{"compound": "monoclinic HfO2", "space_group": "P21/c", "system": "Re on Hf's site, net spin 1 μB at charge +2 and 2 μB at charge +1", "method": "r2SCAN meta-GGA", "remark": "such energies were too low in their lab check", "vertical emission energy if radiative (electron capture at charge +2) [eV]": 2.38, "vertical photoionization energy (electron release from charge +1) [eV]": 4.14}